Formula & Case & Functional & Remark & E_max of the proposed path vs. gas-phase reactant [eV] \\
\hline
Si2H6* → 2 SiH3* step on WSi2(112) (tetragonal, Si-terminated) at an Cl precoverage of 8.0 atoms per nm² & slab cell with a surface area of 1.24 nm² & rev-vdW-DF2 & this method missed its lab check on clean surfaces' barriers; the layer has a lower arrangement that the search missed; the surface itself rearranges; may include a further rebuilding of the surface; no saddle, and the path may rise further & 2.58 \\
the reaction Co(tmeda)Cl2* → Co(tmeda)Cl* + Cl* on Co(0001) & tmeda: tetramethylethylenediamine & r²SCAN+rVV10//rev-vdW-DF2 & the same calculation in rev-vdW-DF2 missed its lab check; the path may not begin at the reactant's pose; it probably has a faster way to split; no saddle was found on the path; further bonds break past the saddle & -3.11 \\
HCOOH(ads) → COOH(ads) + H(ads) on Me-amd-precovered (2.4 nm⁻²) Ru(10-15) & 1.69 nm² cell, Me-amd: N,N'-dimethylacetamidinate & RPBE//rev-vdW-DF2 & any barrier to entering the layer is left out; no saddle, as the path falls straight to the products & 0.49 \\
the reaction Co(tmeda)Cl2* → Co(tmeda)Cl* + Cl* on Si-terminated CoSi2(111) precovered with 16.1 Si per nm² & 1.49 nm² cell, tmeda: tetramethylethylenediamine & rev-vdW-DF2 & this method missed its lab check on clean surfaces' barriers; no saddle, as the path falls straight to the products; a reactant or product has no intact minimum & -2.07 \\
fragmentation of surface-bound Si3H8 into SiH3SiH2 and SiH3 adsorbates on Si-terminated Mo3Si(110) after preadsorption of 5.9 × 10¹⁴ I atoms/cm² & slab cell with a surface area of 1.35 nm² & optB88-vdW//rev-vdW-DF2 & the same calculation in rev-vdW-DF2 missed its lab check on clean surfaces' barriers; the layer rearranges into a higher form than its reference, and a lower one may exist; no saddle, and the path may rise further & 1.24 \\
dissociation of adsorbed SiH2Cl2 into SiHCl2* and H* on Si-terminated NbSi2(10-12) bearing 7.8 CH3 per nm² & slab cell with a surface area of 1.53 nm² & r²SCAN+rVV10//rev-vdW-DF2 & the same calculation in rev-vdW-DF2 missed its lab check on clean surfaces' barriers; the surface itself rearranges; the layer rearranges into a higher form than its reference, and a lower one may exist; may include a further rebuilding of the surface; the barrier may be far too high, as the top wasn't joined to the reactant; any barrier to entering the layer is left out; no saddle, as the path falls straight to the products & 0.43 \\
dissociation of adsorbed IrCl(CO)3 into Ir(CO)3* and Cl* on the Al/Ir-terminated (110) surface of IrAl at a Cl precoverage of 5.9 nm⁻² & slab cell with a surface area of 1.02 nm² & r²SCAN+rVV10//rev-vdW-DF2 & the same calculation in rev-vdW-DF2 missed its lab check on clean surfaces' barriers; the layer rearranges into a higher form than its reference, and a lower one may exist; the barrier may be far too high, as the top wasn't joined to the reactant; no saddle, as the path falls straight to the products & -1.83 \\
H–I bond scission in adsorbed HI to give adatoms on fluorine-precovered Rh(111) (11.9 F atoms/nm²) & slab cell with a surface area of 1.01 nm² & optB88-vdW//rev-vdW-DF2 & the same calculation in rev-vdW-DF2 missed its lab check on clean surfaces' barriers; any barrier to entering the layer is left out; no saddle, as the path falls straight to the products & -0.46 \\
the reaction Mo((CH3)3CN)2Cl2* → Mo((CH3)3CN)Cl2* + (CH3)3CN* on Mo(110) precovered with 14.3 Zn per nm² & 1.75 nm² cell & optB88-vdW//rev-vdW-DF2 & the same calculation in rev-vdW-DF2 missed its lab check on clean surfaces' barriers; the barrier may be far too high, as the top wasn't joined to the reactant; no saddle, as the path falls straight to the products & -0.49 \\
HCl* → Cl* + H* on Al-terminated NiAl(100) & - & RPBE//rev-vdW-DF2 & probably too high; no saddle, as the path falls straight to the products; a reactant or product has no intact minimum & -0.12 \\
reaction Ir(EtCp)(CO)2* → Ir(CO)2* + (EtCp)* on Ir(111) precovered with 5.6 NH per nm² & slab cell with a surface area of 1.61 nm² & optB88-vdW//rev-vdW-DF2 & the same calculation in rev-vdW-DF2 missed its lab check on clean surfaces' barriers; the layer has a lower arrangement that the search missed; the barrier may be too high, as the path starts above the reactants' lowest state; the layer rearranges into a higher form than its reference, and a lower one may exist; the search may have missed a lower arrangement of the layer; no saddle, and the path may rise further & -1.91 \\
reaction Br2* → 2 Br* on Al-terminated γ-TiAl(110) & - & rev-vdW-DF2 & this method missed its lab check; no saddle, as the path falls straight to the products; a reactant or product has no intact minimum & -1.59 \\
SiH2I2* → SiH2I* + I* step on Ni/Si-terminated NiSi(111) carrying 1.9 preadsorbed acetylacetonate (acac) ligands per nm² & 1.54 nm² cell, acac: acetylacetonate & r²SCAN+rVV10//rev-vdW-DF2 & the same calculation in rev-vdW-DF2 missed its lab check on clean surfaces' barriers; any barrier to entering the layer is left out; no saddle was found on the path & -0.56 \\